Calculated properties

Compound, Space group, System, Method, Remark, Result
reaction ZrF4* + Al* → ZrF3* + AlF* on Al-terminated D023-ZrAl3(110), -, -, rev-vdW-DF2, this method puts whole depositions too far uphill, reaction energy with each species adsorbed separately 1.01 eV
hafnium(IV) silicate (HfSiO4), I41/amd, "substitutional vanadium impurity at the hafnium site, charge 0, spin 1/2, about D2d symmetry, nucleus: Si with 4 O at 1.63 Å, 2.94 Å from the atom with the most spin, mean of 2 alike", DD-PBE0 on HSE06 geometries, -, atomic spin population (Voronoi partitioning) 0.000 electrons